{"compound": "MoNbS4", "space_group": "P-6m2", "system": "neutral Mo vacancy, under -1.2% of biaxial strain in the (0001) plane, 24-atom cell", "method": "r2SCAN+D3(BJ)", "DOS within ~0.4 eV of EF [states/eV per atom]": 0.671}
{"compound": "Al₄AsPSb₂", "space_group": "Cm, no. 8", "method": "revPBE", "electron band mass [mₑ]": 0.37}
{"compound": "MoReS4", "space_group": "Pm", "method": "vdW-DF-cx", "atomic volume [Å³ per atom]": 17.3}
{"compound": "B₂NAs(010) slab", "space_group": "Cm, no. 8", "system": "8.4 Å slab", "method": "DFT-PBE", "ionisation energy [eV]": 5.09}
{"compound": "barium manganese bismuth oxide Ba₂Mn₂Bi₂O", "space_group": "P6₃/mmc, no. 194", "system": "Ga-for-Mn substitution (Ga_Mn), x_Ga = 8.33%", "method": "r2SCAN+rVV10", "remark": "not the ground state", "DOS within ~0.4 eV of EF [states/eV per atom]": 0.122, "spin polarisation in the vicinity of the Fermi level [%]": -46.51, "net μ_spin per cell [Bohr magnetons]": 53.92, "largest atomic spin magnetic moment [Bohr magnetons]": 3.735}
{"compound": "iridium cobalt silicide IrCoSi₄", "space_group": "R3̄m, no. 166", "system": "neutral Si antisite on the Co site (Si_Co), 24-atom host supercell", "method": "DFT-PBEsol", "DOS within ~0.4 eV of EF [states/eV per atom]": 0.294}
{"compound": "alpha-Ga2O3", "space_group": "R-3c", "system": "(0001) surface, 9.0 Å film", "method": "DFT-PBEsol", "CBM depth below vacuum [eV]": 4.07, "observed": "Ga2O3 (C2/m): electron affinity = 4 eV"}
{"compound": "AlIn₂AsSb₂", "space_group": "Cm, no. 8", "system": "Ge-for-Al substitution (Ge_Al), sublattice concentration 1/5", "method": "WC", "remark": "doubtful: it includes the strain energy of another functional's geometry", "substitution energy E_sub [eV]": 1.14}
{"compound": "LuHf2Zr", "space_group": "P-6m2", "method": "MACE-MPA-0 (machine-learned potential)", "lowest zone-centre optic mode frequency (negative when imaginary) [cm⁻¹]": 44.73}
{"compound": "CsInO2", "space_group": "P63/mmc", "system": "neutral In interstitial, 32-atom cell", "method": "r2SCAN+D3(BJ)", "theoretical max. energy gap near EF [eV]": 1.036, "theoretical occupied-unoccupied gap [eV]": 0.000}
{"compound": "lutetium fluoride(101̄0) slab", "space_group": "P3̄m1, no. 164", "system": "13.4 Å slab", "method": "revPBE", "theoretical bandgap [eV]": 7.23}
{"compound": "2H-vanadium ditelluride", "system": "2D slab, 4-layer stack", "method": "DFT (LDA)", "net spin moment [μB/atom]": 0.28}
{"compound": "molybdenum tetraboride(110) slab", "space_group": "Immm, no. 71", "system": "10.1 Å slab", "method": "DFT-PBE", "remark": "doubtful: it includes the strain energy of another functional's geometry", "γ_surf [J m-2]": 1.99}
{"compound": "rock-salt cesium chloride(110) slab", "system": "4.9 Å slab", "method": "DFT-PBEsol", "CBM depth below vacuum [eV]": 1.16}
{"compound": "W₂S₃Te", "space_group": "P3̄m1, no. 164", "system": "In-for-W substitution (In_W) (next to 6 S), x_In = 25%", "method": "DFT (LDA)", "remark": "doubtful", "net μ_spin per cell [Bohr magnetons]": 0.015, "largest atomic spin magnetic moment [Bohr magnetons]": 0.005}
{"compound": "gallium aluminum phosphide Ga₃Al₂P₅", "space_group": "Cm, no. 8", "system": "neutral Ga antisite on the Al site (Ga_Al) (site 1 of 2), 30-atom supercell, referenced to the pure elements", "method": "DFT-PBEsol", "formation energy [eV]": 0.35}